Task: estimate the HSE06 + spin-orbit coupling result for holes in MgSeO4 [Pnma].
Answer: Seebeck coefficient at 600 K (doping 1e+18 per cm³) 758 μV/K, Seebeck coefficient at 600 K (doping 1e+19 per cm³) 560 μV/K, Seebeck coefficient at 600 K (doping 1e+20 per cm³) 362 μV/K and Seebeck coefficient at 600 K (doping 1e+21 per cm³) 171 μV/K

Task: estimate the r²SCAN result for In3AsS3 [#8].
Answer: powder d 26.7 pm/V, largest d with pump and harmonic polarised alike 42.8 pm/V and Miller ratio 0.149 pm/V